Calculated properties

[HSE12s] monoclinic Ni5Ta in C2/m, monoclinic: density of states within about 0.2 eV of the Fermi energy = 0.428 states/eV per atom
[HISS] AlCa2Si, (010)-oriented film, ≈11-Å-thick layer, indices in the ordered crystal's lattice basis: density of states within about 0.2 eV of the Fermi energy = 0.303 states/eV per atom
[r2SCAN] Ta2NbMo3 in P4/mmm, (110) surface, 4.5 Å film: density of states within about 0.2 eV of the Fermi energy = 1.210 states/eV per atom
[HSE06] orthorhombic Pt2YLa (010) in Amm2, orthorhombic, film 11.5 angstroms in thickness: density of states within about 0.2 eV of the Fermi energy = 0.640 states/eV per atom